Computed values

r²SCAN+rVV10 run on Ag2SiF7 in C2/c finished: mean electron mass = 4.00 electron masses
r²SCAN+rVV10 run on C18H20N4O8 in P-1 finished: mean electron mass = 3.20 electron masses
DFT-r2SCAN run on Na2PaS3 in C2/m finished: mean electron mass = 8.70 electron masses
DFT-r2SCAN run on Bi12RuO20 in I23 finished: mean electron mass = 1.00 electron masses